Computed values

Calculations on triclinic ordered AgIn0.5Ga0.5TeSe (space group P1, #1) with AMSET without the carriers' screening of phonons (r2SCAN's bands fitted to HSE06's, with spin-orbit coupling) yield a hole mobility at 900 K (AMSET) of 13 cm²/Vs, a (S²σ)_max for hole doping (AMSET, T = 900 K) of 12.2 μW/(cm K²), a thermoelectric power from AMSET for 10¹⁹ holes/cm³ at 900 K of 440 μV K⁻¹, a p-type zT_max at 900 K for an assumed κ_lat of 0.74, an AMSET-calculated p-type mobility at 900 K along the axis with the second-highest mobility of 11 cm²/Vs and a polar optical phonon scattering rate of holes in the pure crystal at 900 K of 151.4 per ps. Calculations on hexagonal Ge2Te3 (space group P6_3/mmc, #194) with rev-vdW-DF2 yield an average volume per atom of 28.1 Å³/atom. With strained cells' stresses (r2SCAN+rVV10), we obtain for orthorhombic In4Se2S (space group Pnnm, #58) (temperature: 300, bands: hse06, carriers: electrons, doping: 19) a longitudinal elastic constant supplied to AMSET of 59 GPa. Calculations on chalcopyrite CuBS2 (carriers: holes) with PBEsol, with HSE06's band energies yield a relative contribution of acoustic modes to the resistivity of holes, to the nearest 5% of 10 % and a HSE06 valence-band density-of-states mass of 0.79 m0. Calculations on AgZn2GaTe4 (space group I-42m) with r2SCAN+rVV10 yield a theoretical E_gap of 1.23 eV. Calculations on HfSnS4 (space group P2/m) with HSE06+D3 yield a net spin moment of 0.00 μ_B/atom. With r²SCAN, we obtain for hexagonal GaCdDy (space group P6_3mc, #186) a formation energy per atom of -0.59 eV per atom. Calculations on Cr5O12 (space group P213) with r2SCAN+U yield a density ρ of 2.90 g/cm³ and an E_compound − E_competing phases of 9 meV per atom. Calculations on orthorhombic BiCu2Cs4P (space group Amm2, #38) with HSE yield a theoretical E_gap of 1.58 eV. Calculations on a (101)-oriented surface of tetragonal CuZr (space group P4/nmm, #129) with r²SCAN yield a specific surface energy of 1.98 J m⁻². With HSE, we obtain for SrMgZnN2 (space group P-3m1) a theoretical E_gap of 2.06 eV. Calculations on trigonal HfBeN2 (space group P3m1, #156) with r²SCAN yield a net spin moment of 0.00 μ_B/atom. With r²SCAN, we obtain for rhombohedral Ti2Mg3Sc2B12N (space group R3m, #160) an Allen–Dynes logarithmic average frequency of 59.1 meV, a defect-free London length λL with the r2SCAN functional of 58 nm, a clean-limit coherence length (r2SCAN) of 393 nm, a r2SCAN superconducting gap anisotropy on the Fermi surface of 393 % and an electron–phonon coupling constant times mean square phonon energy in r2SCAN of 1769 meV². With r2SCAN, of the electrons alone, at long wavelengths, we obtain for WMoS8 (space group Amm2) a refractive index n of 2.855 and an optical anisotropy Δn of 0.980. With r²SCAN, we obtain for cubic Al4Ga4Au3Cu (space group P-43m, #215) a formation energy per atom of -0.30 eV per atom. With r²SCAN, we obtain for Ga3SiO6 (space group R-3) a spectrally averaged (400–700 nm) volume-normalised absorption of a small nanosphere in water of 13.0 μm² per μm³.